## Au2CdSiSe2Te2 in C2
GGA-PBEsol results
remark: doubtful
average ε_∞: 13.59
directionally averaged long-wavelength refractive index: 3.686